HSEsol gives Zn on Ga's site in β-Ga2O3 (C2/m) (in its lowest form at each charge) (remark: the supercell may bias an open shell's anisotropy; not checked against measurements) an algebraically smallest eigenvalue of P$_{ij}$, the elastic dipole tensor, in the +1 charge state with E$_{F}$ at the valence-band edge (positive if the crystal expands) of -0.1 eV, an intermediate principal value of the elastic dipole tensor (positive = expansive) for charge state +1, Fermi level at the VBM of 6.2 eV and a largest eigenvalue of the defect force-dipole tensor at charge +1, with the Fermi level at the valence band edge (positive when the defect expands the lattice) of 11.5 eV.

r2SCAN predicts that an O atom (bonded to 1 Ga and 2 Zn; 3.01 Å from the defect) at an O vacancy holding one H (charge -1; as H on metal; the missing O was bonded to 2 In and 2 Ga; nearest metals Ga at 2.1 Å, In at 2.4 Å, Ga at 2.4 Å, In at 2.8 Å and In at 3.2 Å) in a-InGaZnO$_{4}$ cooled at a rate of 270 × 10¹² K/s (remark: not checked against measurements; a learned potential made the glass; it may ionize in a larger cell; metals trap two of the electrons, and in HSE06 such forms are almost never as stable as charge +1; includes a lasting rearrangement of the glass; without the cell's charged background, about 0.2 eV higher per unit of positive charge; with the core hole its sign may differ) has a ΔE$_{B}$(O 1s, initial state) with respect to the pristine-film O average of -0.98 eV and an initial-state chemical shift of the O 1s XPS binding energy from the same atom's defect-free value of -0.51 eV.

a collision-limit estimate on r2SCAN-D4//PBE0-D3(BJ) predicts that the gas-phase reaction SiH2(thf) → SiH2 + THF (thf: tetrahydrofuran) (remark: not checked against measurements) has an upper bound on log10(k∞/s⁻¹) at 200 °C of 6.4, an upper bound on log10(k∞/s⁻¹) at 300 °C of 8.3 and an upper bound on log10(k∞/s⁻¹) at 400 °C of 9.6.

r2SCAN predicts that nickel incorporated on the hafnium sublattice in monoclinic hafnia (P2$_{1}$/c, #14) (net magnetization 1 μB (q = -1), 2 μB (q = -2)) (remark: the spin is unsure) has a ΔQ (-1/-2) of 2.10 amu^½ Å and a max. atomic displacement, -1/-2 of 0.23 Å.

HSE06 gives the complex formed by a missing zinc atom and fluorine incorporated on the oxygen sublattice in wurtzite zinc oxide (charge +1, spin 1, about Cs symmetry, nucleus: O with 4 Zn at 1.95 to 1.98 Å, 3.03 Å from the atom with the most spin, mean of 2 alike) an oxygen-17 hyperfine interaction tensor eigenvalue closest to zero of 0.98 MHz, an oxygen-17 hyperfine interaction tensor eigenvalue with the middle absolute value of 1.05 MHz, a largest-magnitude principal value of the ¹⁷O hyperfine tensor of -7.35 MHz and a core contribution to the ¹⁷O Fermi contact term of 2.30 MHz.

PBE0-D3(BJ)/SMD//B3LYP-D4 gives the aqueous cleavage of the Si-N bond of Si(NH2)2(OH)-NHSiH3 (a cluster model of silicon nitride) by acetic acid (3 further explicit waters, etchant at 1 mol/L, associative path) (remark: this method missed its lab check) a Gibbs energy of the seventh transition state relative to the separated reactants (Si-N breaks, 25 °C) of 17.4 kJ/mol and a relative free energy of the product complex (PC) at 25 °C, with the sum of the isolated reactants set to zero of -49.7 kJ/mol.

ωB97M-V//ωB97X-D3(BJ) gives the gas-phase dissociation InH2(OMe)⁻ → InH(OMe)⁻ + H (remark: not checked against measurements) a dissociation energy at 0 K of 1.81 eV.

r2SCAN+rVV10 gives the reaction B-N + HF → B-F + H-N of one molecule with one B-N bond in amorphous sp²-bonded BN (at one 1.48 Å bond picked for a low transition state, with the attacked B bonded to 3 N, and the leaving N to 3 B at angles of 102° and 143° to the bond) (remark: barely checked against measurements; the glass is a bond-switching model; probably about 0.2 eV too low, to judge by coupled cluster on molecules; the highest of 2 saddles; the H passes by way of another atom) a reaction barrier measured from the free molecule and the empty glass of -0.53 eV and an activation energy relative to the molecule's lowest-energy state next to the bond of 0.06 eV.

DD-RSH-CAM predicts that Cr on As's site in alpha-As2Te3 (C2/m) (on the 4i site with 6 Te neighbours at a mean 2.87 Å) (remark: spin-orbit coupling matters here, and is left out; less sure for a partly filled d or f shell; a charge may not be stable; this method missed its lab check) has a charge-state transition level (0/-) referenced to the VBM of 0.54 eV and a charge-state transition level (0/-) under the CBM of 0.07 eV.

harmonic transition-state theory on RPBE//rev-vdW-DF2 gives the reaction MoO(CH2CHCHCH2)* → Mo(CH2CHCHCH2)* + O* on Mo(110) (remark: close to its periodic image, so may depend on the cell's size; no saddle was found on the path) a lg(k$_{fwd}$/s⁻¹) at 200 °C of 7.2, a lg(k$_{fwd}$/s⁻¹) at 300 °C of 8.4 and a lg(k$_{fwd}$/s⁻¹) at 400 °C of 9.3.

HSE06 ΔSCF on r2SCAN geometries gives an O atom (of a hydroxyl; neighbours Ga at 1.86 Å (which has 5 O), In at 2.14 Å (6 O), In at 2.61 Å (4 O); H at 1.006 Å; 1.01 Å from the defect) at interstitial H (charge -1; as a hydroxyl; nearest metals Ga at 2.3 Å, In at 2.4 Å, Ga at 2.6 Å, Zn at 2.6 Å and In at 2.6 Å) in amorphous oxide with a metal composition of In:Ga:Zn = 1:2:1 (remark: a learned potential made the glass; metals trap two of the electrons, and in HSE06 such forms are almost never as stable as charge +1; includes a lasting rearrangement of the glass; without the cell's charged background, about 0.2 eV higher per unit of positive charge) an O 1s core-level shift (CLS) from the mean O binding energy in the pristine film of 0.97 eV.

rev-vdW-DF2 predicts that the reaction Al(CH3CH(CH2)CH3)3Br* + TiBr3* → Al(CH3CH(CH2)CH3)2Br* + Ti(CH3CH(CH2)CH3)Br3* on Al-terminated γ-TiAl(110) (remark: this method missed its lab check) has a ΔE‡ from the separately adsorbed reactants of 0.72 eV.